r²SCAN run on Rb2CaBr4 (C2/m), Se substituting for Br (next to 2 Ca), 1 in 20 (remark: doubtful: two programs disagree under PBEsol) finished: maximum local spin moment = 0.701 μ_B
PBEsol run on CrFe6Mn3Mo2 (Immm, orthorhombic) finished: ρ_calc = 8.899 g/cm³, mean nearest-neighbor separation = 2.437 Å, cell parameter a = 4.023 Å, lattice parameter b = 5.716 Å, lattice parameter c = 12.07 Å, average distance from Cr to its 8 nearest neighbors = 2.423 Å
PBEsol run on Co4Ge6Ti, (100)-oriented film, about 9 Å thick (on the ordered crystal's own axes) finished: work function = 4.58 eV
PBEsol run on ClLuO3Se (Pnma, orthorhombic), (010) facet, 3.4 Å film finished: conduction band minimum below the vacuum level = 2.21 eV